First-principles data

[hybrid DFT (HSE06)] BaP3 [C2/m]: calculated bandgap = 1.2 eV
[DFT (PBEsol)] Sn2HfSiO8 [Cmmm]: compression modulus = 217 GPa
[r2SCAN+rVV10] GeSb2S4 [R-3m] (remark: without LO-TO splitting): highest phonon wavenumber at q = 0 (without LO–TO splitting) = 294 cm-1
[DFT (r2SCAN)] Hf3ZrS8 [P2/m]: E_form = -1.7 eV/atom
[HISS] TiSiC2 [R3m], +2% (0001) biaxial strain, out-of-plane dimension fixed: calculated bandgap = 2.1 eV
[r2SCAN+rVV10] SnTi2Se6 [C2/m]: E_form = -1.0 eV/atom
[vdW-DF3-opt1] CaMgBiCl [R-3m]: average volume per atom = 27 Å³/atom
[DD-RSH-CAM] Al2Se3 [P3m1]: calculated bandgap = 2.5 eV [measured: Al2Se3 (defect wurtzite, P63mc): band gap 3.1 eV (300 K)]